chlorine-terminated Ge(110) surface, neutral Se atom on Ge's site, 1.36 nm² simulation cell; HSE06-D3(BJ)//r2SCAN+rVV10 (remark: r2SCAN+rVV10 missed its lab check; includes the strain of a crowded layer; the dopant has lost some of that site's bonds); segregation energy from the sixth atomic layer to the second atomic layer (negative if favourable): -1.04 eV
gaseous ZrCp2Cl2, name: dichlorobis(cyclopentadienyl)zirconium; binary-encounter-Bethe (BEB) theory on G0W0 levels//ωB97X-D3(BJ) (remark: not checked against measurements); total electron-impact ionization cross section at 10 eV: 0.465 Å²; total electron-impact ionization cross section at 12 eV: 2.36 Å²; total electron-impact ionization cross section at 15 eV: 6.83 Å²; total electron-impact ionization cross section at 20 eV: 14.7 Å²; total electron-impact ionization cross section at 30 eV: 25.6 Å²; total electron-impact ionization cross section at 50 eV: 34.1 Å²
low-cristobalite SiO2(101) carrying 4.9 single silanol (≡Si–OH) sites per nm², etch step (*O)2(*S)SiF + HF(g) + NH3(g) → (*O)2SiF2 + *SH + NH3(g) (HF breaking the Si-S back bond, with NH3 as the proton's relay; S in place of one of the site's O neighbours), lateral cell size: 1.63 nm²; r2SCAN+rVV10; change in the cell's outward dipole (after the step, with any gaseous product gone, from the surface before the step): 0.04 e Å
cleavage of the Ge–Ge bond in Ge(OH)2F-GeH3 (Ge cluster model) by HF in aqueous solution, associative attack at 1 molar etchant, with 3 more water molecules included explicitly; LC-ωPBE-D3(BJ)/SMD//B3LYP-D4 (remark: this method missed its lab check; the change with temperature is unreliable; ωB97M-V's barriers for Ge and SiGe are far above those from measured etch rates); log10 of the Eyring rate per bond in s⁻¹ (80 °C, 1 mol/L of etchant): -16.7
o-HfO2 (space group Pca2_1), Ta_Hf-Y_Hf, charge +1, spin 1/2, about C1 symmetry, nucleus: Hf with 7 O at 2.05 to 2.21 Å, 2.15 Å from the atom with the most spin; hybrid DFT (HSE06) (remark: the electron may be partly the host's own; the isotropic part lacks core polarization); isotropic ¹⁷⁷Hf hyperfine coupling a: -20.8 MHz; axial ¹⁷⁷Hf hyperfine coupling b (A∥ = a + 2b): 0.70 MHz
In-Ga-Zn oxide (amorphous, 2:3:1 metal atomic ratio), Zn atom (bonded to 5 O; 2.76 Å from the defect) at an O vacancy holding two H (charge +2; as one H on metal and a hydroxyl; the missing O was bonded to 1 In and 2 Ga; nearest metals Ga at 1.9 Å, In at 2.1 Å, Ga at 2.5 Å, In at 3.1 Å and Ga at 3.5 Å); DFT (r2SCAN) (remark: such values missed their lab check; a learned potential made the glass; the sign means little, as η is near 1); quadrupole coupling C_Q of ⁶⁷Zn: 16.8 MHz; field-gradient asymmetry η: 0.91
YAl3N4 (space group Cm), Ce_Al, chemically ordered alloy, 2a site, 4 N neighbors, mean bond length 1.96 Å; hybrid DFT (HSE06) (remark: not checked against measurements); zero phonon line (electron capture at charge +1): 2.14 eV; relaxation energy (electron capture at charge +1): 0.73 eV; mean phonon energy (electron capture at charge +1): 73 meV; lower bound on the Huang Rhys factor (electron capture at charge +1): 10.1; classical barrier to nonradiative capture (electron capture at charge +1): 0.68 eV; emission peak if radiative (electron capture at charge +1): 1.41 eV
OH⁻ attack on the Si-Si bond of SiF3-SiH2PH2 in water (cluster model of P-doped silicon), associative attack at 1 molar etchant, with 3 more water molecules included explicitly; r2SCAN-D4/SMD//B3LYP-D4 (remark: this method missed its lab check; no saddle was found, so a constrained structure stands in for it); Gibbs energy of the first transition state relative to the separated reactants (Si-O forms and H transfer, 25 °C): 36.3 kJ/mol
amorphous In-Ga oxide (In:Ga = 1:2), O atom (neighbours Ga at 1.82 Å (which has 4 O), Ga at 1.89 Å (5 O), Ga at 1.99 Å (5 O); 2.56 Å from the defect) at interstitial H (charge -1; as H on metal; nearest metals Ga at 1.5 Å, Ga at 2.5 Å, Ga at 3.0 Å, Ga at 3.1 Å and Ga at 3.3 Å); HSE06 ΔSCF on r2SCAN geometries (remark: not checked against measurements; a learned potential made the glass; usually not the lowest form at this charge; without the cell's charged background, about 0.2 eV higher per unit of positive charge); core-level O 1s binding-energy shift (relative to its element's mean in the defect-free film): -0.29 eV
Pt substituting for one Mo atom at a depth of 1.7 Å in Si-terminated hexagonal MoSi2(10-11); BEEF-vdW on rescaled rev-vdW-DF2 geometries (remark: the same calculation in rev-vdW-DF2 missed its lab check on pure metals); substitution energy (Pt taken from solid Pt, Mo returned to solid Mo): 0.50 eV; segregation energy (from the like site 4.6 Å deep, negative if this site is favored): -0.84 eV
SiH2I2* dissociation to SiH2I* + I* on the (10-12) face of Si-terminated NbSi2 carrying 3.9 N(CH3)2 per nm², periodic surface cell of 1.53 square nanometres; harmonic transition-state theory on optB88-vdW//rev-vdW-DF2 (remark: the same calculation in rev-vdW-DF2 missed its lab check on clean surfaces' barriers; the layer rearranges into a higher form than its reference, and a lower one may exist; only an estimate, as no saddle converged); log10 of the backward rate constant in s⁻¹ (300 °C, per site at unit coverages): -1.9
ligand-exchange pathway from SiH(CH3)3 + SiCl(CH3)3 to SiHCl(CH3)2 + Si(CH3)4 in the gas phase; ωB97M-V//ωB97X-D3(BJ) (remark: not checked against measurements); transition-state enthalpy at 298 K (relative to the separated reactants, singlet path, step 2 of 2): 216.2 kJ/mol